Calculated properties

Formula  Symmetry  Functional  Result
ZrZnCu$_{4}$ intermetallic  F-43m  PET-OMat-S (machine-learned potential)  ΔH$_{f}$ -0.2 eV atom⁻¹
magnesium cadmium zinc oxide (Mg$_{4}$CdZnO$_{6}$)  Pm  PBEsol  average high-frequency dielectric constant 3.105; direction-averaged n(0) 1.762